DFT results

## FrK2Ho(PO4)2 [P-3m1]
r²SCAN results
effective mass of electrons: 0.44 mₑ

## SrCo$_4$Si$_6$ [I-42m]
r²SCAN results
atomic volume: 14.0 Å³ per atom

## C$_4$H$_6$O$_7$Sr [P2$_1$]
r2SCAN+rVV10 results
energy separation ΔE to the next valence band: 0.03 eV

## rock-salt SnAs [Fm-3m]
r²SCAN results
incompressibility: 72 GPa

## CuMoTeO$_6$ [P2$_1$2$_1$2]
r2SCAN+rVV10 results
net magnetic moment μ: 0.11 μ_B/atom

## ZrGeTeSe$_3$ [Cmc2$_1$]
r2SCAN+rVV10 results
effective mass of electrons: 0.52 mₑ

## CaPtAuIn2 [P4/nmm]
r²SCAN results
free-carrier plasma energy without interband screening: 5.26 eV
lowest principal unscreened plasma frequency: 4.08 eV
lowest plasmon energy: 10.18 eV
plasmonic quality factor −ε$_1$/ε$_2$ at 633 nm: 1.3
solar absorptance α$_s$ (opaque): 28 %
luminous transmittance T$_{lum}$ for a 10 nm thin film: 38 %

## MnV$_3$S$_8$ [P6$_3$mc]
r²SCAN results
theoretical E$_{gap}$: 0.00 eV

## AlVO$_3$ [P1]
HSE06 results
maximum absolute site-projected moment within V spheres: 1.48 Bohr magnetons

## BaCr$_{10}$O$_{15}$ [Cmce]
HSE06 results
theoretical E$_{gap}$: 0.86 eV

## Mg$_2$IrSn [P6$_3$/mmc]
r²SCAN results
remark: metallic, and in good metals electrons carry most of the heat
Pugh's ratio B/G: 2.11
v$_l$: 4.65 km/s
speed of sound (transverse waves): 2.51 km/s
mean sound velocity v$_m$: 2.80 km/s
Debye temperature θ$_D$: 311 K
theoretical minimum κ$_L$: 0.75 W/m·K

## La$_2$AgGa [P4/mmm]
r²SCAN results
remark: metallic, and in good metals electrons carry most of the heat
Pugh's ratio B/G: 2.38
v$_l$: 3.50 km/s
speed of sound (transverse waves): 1.81 km/s
mean sound velocity v$_m$: 2.03 km/s
Debye temperature θ$_D$: 201 K
theoretical minimum κ$_L$: 0.44 W/m·K

## Pd$_2$SnSb [P-6m2]
r²SCAN results
real part of the dielectric function at 633 nm: -12
absorptive part ε$_2$ of the complex permittivity for 633 nm light: 17

## La$_2$NiRh$_2$ [Cmce]
r²SCAN results
average Bader volume of La: 21.4 Å³
average Bader volume of Ni: 17.3 Å³
average Bader volume of Rh: 21.6 Å³

## RaMn(PO4)2 [C2/m]
r2SCAN+U results
electric field gradient V$_{zz}$ at P: -2.20 ×10²¹ V/m²
electric field gradient asymmetry η at the phosphorus nucleus: 0.17

## Zr$_3$PdO [Cmcm]
r²SCAN results
theoretical E$_{gap}$: 0.00 eV